First-principles data

* Zr2CrN3 (Immm): r2SCAN DOS near E_F (about ±0.2 eV) 0.258 states/eV per atom, spin polarization near the Fermi level -3.27 %, maximum site-projected spin moment 2.739 μ_B
* hafnium germanide (Hf2Ge) (I4/mcm): r2SCAN-L DOS near E_F (about ±0.2 eV) 0.393 states/eV per atom
* Si3CSn2 (Cm): PBEsol DOS near E_F (about ±0.2 eV) 0.097 states/eV per atom, G_Hill 51.24 GPa, Young's modulus (Voigt–Reuss–Hill average) 128.7 GPa, isotropic Poisson ratio (VRH) 0.256, polycrystalline longitudinal elastic wave velocity v_l 5.835 km s⁻¹, polycrystalline transverse sound velocity 3.341 km s⁻¹
* W5Mo (C2/m), (100) surface, 9.5 Å film: r2SCAN DOS near E_F (about ±0.2 eV) 0.853 states/eV per atom
* MgAuZn2 intermetallic (I4/mmm): r2SCAN DOS near E_F (about ±0.2 eV) 0.194 states/eV per atom, mean magnitude of the group velocity on the Fermi surface 11.26 10⁵ m/s
* vanadium palladium carbide (V2Pd2C) (R-3m), (10-11)-oriented surface, 9.8 Å film: PBEsol DOS near E_F (about ±0.2 eV) 0.840 states/eV per atom
* ZrTi2Fe3 (P4/mmm): LDA DOS near E_F (about ±0.2 eV) 0.467 states/eV per atom
* ZrTa2N (P4/nmm), (100) surface, 9.9 Å film: PBEsol DOS near E_F (about ±0.2 eV) 0.688 states/eV per atom
* strontium ruthenium zinc phosphide (SrRuZnP) (P4/nmm), (100)-oriented surface, 11.8 Å film: r2SCAN+D3(BJ)-ATM DOS near E_F (about ±0.2 eV) 0.413 states/eV per atom
* CrTaC2 (P4/mmm), (110) surface, 10.8 Å film: r2SCAN DOS near E_F (about ±0.2 eV) 0.374 states/eV per atom, spin polarization near the Fermi level 58.74 %, maximum site-projected spin moment 2.481 μ_B
* titanium molybdenum nitride (Ti2Mo2N3) (I4/mmm): vdW-DF3-opt1 DOS near E_F (about ±0.2 eV) 0.391 states/eV per atom
* In4Sn intermetallic (P4/nbm): LDA DOS near E_F (about ±0.2 eV) 0.506 states/eV per atom
* Ga3NPSb(100) surface (Imm2), 3.7 Å film: r2SCAN+D3(BJ)-ATM DOS near E_F (about ±0.2 eV) 0.169 states/eV per atom
* Sc2HfGa intermetallic (P4/mmm), (110)-oriented surface, 4.5 Å film: PBEsol DOS near E_F (about ±0.2 eV) 0.940 states/eV per atom
* Co3PtNi3 intermetallic (P63/m), (0001)-oriented surface, 6.1 Å film: HSEsol DOS near E_F (about ±0.2 eV) 0.192 states/eV per atom, spin polarization near the Fermi level 13.94 %, maximum site-projected spin moment 2.327 μ_B
* gold indium antimonide (Au3InSb2) (I4/mmm), (100)-oriented surface, 7.9 Å film: r2SCAN+D3(BJ) (remark: doubtful) DOS near E_F (about ±0.2 eV) 0.541 states/eV per atom
* Pt4Pd4Bi intermetallic (I4/mmm), (100)-oriented surface, 4.2 Å film: HSE06 DOS near E_F (about ±0.2 eV) 0.836 states/eV per atom
* yttrium hafnium nitride (Y4HfN5) (I4/m), (110)-oriented surface, 10.7 Å film: r2SCAN DOS near E_F (about ±0.2 eV) 0.259 states/eV per atom
* vanadium tantalum carbide (VTaC2) (C2/m), (100)-oriented surface, 12.9 Å film: PBEsol DOS near E_F (about ±0.2 eV) 0.433 states/eV per atom
* Pd2NiAu (R-3m), (11-20) surface, 9.6 Å film: HSE06 (remark: doubtful: the cells may be in different spin or electronic states, so their differences needn't come from the stated change) DOS near E_F (about ±0.2 eV) 0.285 states/eV per atom, spin polarization near the Fermi level -17.78 %, maximum site-projected spin moment 1.460 μ_B
* W8Ru intermetallic (I4/mmm), (100)-oriented surface, 9.4 Å film: r2SCAN+SOC DOS near E_F (about ±0.2 eV) 0.900 states/eV per atom
* La2Pd6Zn intermetallic (P-3m1), (10-10)-oriented surface, 9.9 Å film: PBEsol DOS near E_F (about ±0.2 eV) 0.372 states/eV per atom
* Ba2Ag intermetallic (I4/mmm), (101)-oriented surface, 11.7 Å film: r2SCAN+rVV10 DOS near E_F (about ±0.2 eV) 1.118 states/eV per atom
* L12 Rh3Ti(111) surface, 8.8 Å film: r2SCAN DOS near E_F (about ±0.2 eV) 0.939 states/eV per atom